MnPO4 (P-1, No. 2) by r2SCAN+U => elastic constant (C24) 0.6 GPa, elastic constant (C25) 0.4 GPa, elastic constant (C26) -51.0 GPa, elastic constant (C34) 17.0 GPa, elastic constant (C35) 22.6 GPa, elastic constant (C36) -28.7 GPa
InNbO4 (Cmmm, No. 65) by DFT (r2SCAN) => elastic constant (C44) 58.2 GPa, elastic constant (C55) 116 GPa, elastic constant (C66) 28.2 GPa
AgSbTe (C2/m, No. 12) by r2SCAN+rVV10 => elastic constant (C46) 18.3 GPa
Cu2HgSnTe2S2 (C2, No. 5) by r2SCAN+rVV10 => elastic constant (C11) 91.4 GPa, elastic constant (C12) 53.5 GPa, elastic constant (C13) 42.4 GPa, elastic constant (C22) 79.2 GPa, elastic constant (C23) 51.8 GPa, elastic constant (C33) 86.6 GPa
Lu2Hf2O7 (C2/m, No. 12) by DFT (r2SCAN) => elastic constant (C46) 19.2 GPa
Sr2NiAgAs4 (Amm2, No. 38) by DFT (r2SCAN) => elastic constant (C44) 34.9 GPa, elastic constant (C55) 24.4 GPa, elastic constant (C66) 15.2 GPa
C19H14NP (P-1, No. 2) by r2SCAN+rVV10 => elastic constant (C45) 0.6 GPa, elastic constant (C46) 0.4 GPa, elastic constant (C56) 2.5 GPa
MgGeS3 (P21/c) by r2SCAN+rVV10 => elastic constant (C46) -1.0 GPa
C2H5IN6PbS (P21/c, No. 14) by r2SCAN+rVV10 => elastic constant (C11) 42.5 GPa, elastic constant (C12) 16.4 GPa, elastic constant (C13) 17.0 GPa, elastic constant (C22) 43.8 GPa, elastic constant (C23) 7.0 GPa, elastic constant (C33) 34.5 GPa
Sc2FeGe2 (C2/m, No. 12) by DFT (r2SCAN) => elastic constant (C11) 177 GPa, elastic constant (C12) 67.0 GPa, elastic constant (C13) 48.1 GPa, elastic constant (C22) 190 GPa, elastic constant (C23) 64.6 GPa, elastic constant (C33) 197 GPa
Co3OF5 (P-1, No. 2) by r2SCAN+U => elastic constant (C44) 41.8 GPa, elastic constant (C55) 60.9 GPa, elastic constant (C66) 77.0 GPa, elastic constant (C14) 6.3 GPa, elastic constant (C15) -3.8 GPa, elastic constant (C16) -2.3 GPa
Ca2Mg5Zn5 (Pmmm, No. 47) by DFT (r2SCAN) => elastic constant (C11) 117 GPa, elastic constant (C12) 19.0 GPa, elastic constant (C13) 17.7 GPa, elastic constant (C22) 91.0 GPa, elastic constant (C23) 22.3 GPa, elastic constant (C33) 87.3 GPa
BiSc6S4 (Cmcm) by DFT (r2SCAN) => elastic constant (C44) 36.1 GPa, elastic constant (C55) 49.2 GPa, elastic constant (C66) 69.9 GPa
La3Pd4Al7 (C2/m, No. 12) by DFT (r2SCAN) => elastic constant (C11) 151 GPa, elastic constant (C12) 69.0 GPa, elastic constant (C13) 58.1 GPa, elastic constant (C22) 156 GPa, elastic constant (C23) 77.9 GPa, elastic constant (C33) 136 GPa
Sc3RhPd2 (P4/mmm, No. 123) by DFT (r2SCAN) => elastic constant (C11) 167 GPa, elastic constant (C12) 114 GPa, elastic constant (C13) 108 GPa, elastic constant (C33) 176 GPa, elastic constant (C44) 49.0 GPa, elastic constant (C66) 46.2 GPa
ZnCO3 (Pnma, No. 62) by DFT (r2SCAN) => elastic constant (C11) 159 GPa, elastic constant (C12) 88.5 GPa, elastic constant (C13) 101 GPa, elastic constant (C22) 212 GPa, elastic constant (C23) 112 GPa, elastic constant (C33) 199 GPa